compound & method & remark & result \\
\hline
CuGa$_{2}$/6H-SiC(000$\bar{1}$) stack & r2SCAN with HSE06 band edges & this method failed its lab check & electron barrier 1.78 eV; hole barrier 1.13 eV \\
crystalline Ni3Rh on amorphous ZrO2 with 4.5 O/nm² between them & r2SCAN with HSE06 band edges & a learned potential made the glass; doubtful & hole barrier 2.515 eV \\